Simulation summary

Crystal; Space group; System; Method; Result
Ge₂LuScV₂; #107; -; r²SCAN; mean atomic volume 18.5 Å³/atom
MgTeTi; #143; -; r²SCAN+rVV10; total magnetic moment per atom 0.04 μB per atom
Pt2Rh3O7; P3; compare: mixture; BEEF-vdW against the same mixture relaxed again; BEEF-vdW energy relative to the mixture of competing phases 110 meV atom⁻¹
(001) MgTe surface; #129; -; r²SCAN+rVV10; E_vac − E_VBM 6.06 eV